A complex of the C vacancy and a B dopant on a C site in zinc blende SiC (3C polytype, charge 0, spin 1/2, about Cs symmetry, nucleus: C with 4 Si at 1.86 to 1.89 Å, 3.56 Å from the atom with the most spin, mean of 2 alike) was studied in DD-PBE0 on HSE06 geometries, where its isotropic ¹³C hyperfine coupling a equals 15.6 MHz, its axial ¹³C hyperfine coupling b (A∥ = a + 2b) equals 3.14 MHz and its net spin on the atom (in its Voronoi cell) equals 0.030 electrons.
A Mo substitutional in diamond (C) (charge 0, spin 1, about Td symmetry, nucleus: C with 4 C at 1.52 to 1.55 Å, 3.93 Å from the atom with the most spin, mean of 12 alike) was studied in hybrid DFT (HSE06), where its isotropic ¹³C hyperfine coupling a equals 1.28 MHz, its axial ¹³C hyperfine coupling b (A∥ = a + 2b) equals 0.42 MHz, its net spin on the atom (in its Voronoi cell) equals 0.003 electrons and its net p spin on the atom (in its PAW sphere) equals 0.001 electrons.
Within hybrid DFT (HSE06), a complex of a Hf dopant on an Al site and a C dopant on an O site in corundum (Al2O3) (charge 0, spin 1/2, about C1 symmetry, nucleus: C with 3 Al at 1.91 to 2.01 Å and 1 Hf at 2.05 Å, part of the defect and with the most spin) is found to have an isotropic ¹³C hyperfine coupling a of 51.1 MHz, an axial ¹³C hyperfine coupling b (A∥ = a + 2b) of 64.7 MHz, a net spin on the atom (in its Voronoi cell) of 0.738 electrons, a net s spin on the atom (in its PAW sphere) of 0.020 electrons and a net p spin on the atom (in its PAW sphere) of 0.368 electrons.
Within hybrid DFT (HSE06), a complex of an O dopant on a N site and a C dopant on a N site in AlN (charge +1, spin 1/2, about C1 symmetry, nucleus: C with 4 Al at 1.91 to 2.04 Å, part of the defect and with the most spin) is found to have an isotropic ¹³C hyperfine coupling a of 19.8 MHz, an axial ¹³C hyperfine coupling b (A∥ = a + 2b) of 55.1 MHz, a net spin on the atom (in its Voronoi cell) of 0.611 electrons, a net s spin on the atom (in its PAW sphere) of 0.014 electrons and a net p spin on the atom (in its PAW sphere) of 0.311 electrons.
Within r²SCAN on HSE06 geometries, C on O's site next to Sc on Zr's site in monoclinic ZrO2 in P21/c (charge +1, spin 1, on the O site with 3 Zr at a mean 2.09 Å, about C1 symmetry, nucleus: C with 1 O at 1.31 Å, 1 Sc at 2.37 Å and 3 Zr at 2.37 to 2.83 Å, part of the defect and with the most spin) (remark: in a test radical the isotropic part was over 25% off the all-electron value) is found to have an isotropic ¹³C hyperfine coupling a of 105 MHz and an axial ¹³C hyperfine coupling b (A∥ = a + 2b) of -31.7 MHz.
Within DD-PBE0 on HSE06 geometries, a complex of a Cd dopant on an In site and a C dopant on a P site in InP (charge -1, spin 1/2, about C3v symmetry, nucleus: C with 3 In at 2.23 Å, part of the defect and with the most spin) is found to have an isotropic ¹³C hyperfine coupling a of 62.0 MHz, an axial ¹³C hyperfine coupling b (A∥ = a + 2b) of 48.5 MHz and a net spin on the atom (in its Voronoi cell) of 0.623 electrons.
A complex of a F dopant on an O site and a C dopant on an O site in polar orthorhombic HfO2 in Pca2_1, no. 29 (charge +2, spin 1/2, on the O site with 3 Hf at a mean 2.10 Å and the O site with 3 Hf at a mean 2.10 Å, about C1 symmetry, nucleus: C with 1 O at 1.43 Å and 4 Hf at 2.17 to 2.85 Å, part of the defect and with the most spin) was studied in PBEsol on HSE06 geometries (remark: the electron may be partly the host's own), where its isotropic ¹³C hyperfine coupling a equals 29.8 MHz, its axial ¹³C hyperfine coupling b (A∥ = a + 2b) equals 51.9 MHz and its net spin on the atom (in its Voronoi cell) equals 0.576 electrons.
Within r²SCAN on HSE06 geometries, a complex of the H interstitial and a C dopant on a N site in BN in F-43m, no. 216 (charge -1, spin 1/2, about Cs symmetry, nucleus: C with 4 B at 1.52 to 1.56 Å, part of the defect, 1.52 Å from the atom with the most spin) (remark: this charge is never the stable one; in a test radical the isotropic part was over 25% off the all-electron value) is found to have an isotropic ¹³C hyperfine coupling a of -12.0 MHz and an axial ¹³C hyperfine coupling b (A∥ = a + 2b) of 3.03 MHz.